DFT results

According to r2SCAN, K6MnTe4 (space group P63mc) has a shear strain γ at the maximum of the stress–strain curve of 30 % and a theoretical shear strength of the (001) planes in the a direction of 1.88 GPa.
At the r2SCAN level, PrFe4B4 (space group P42/n) shows a shear strain γ at the maximum of the stress–strain curve of 30 % and a theoretical shear strength of the (001) planes in the a direction of 19.2 GPa.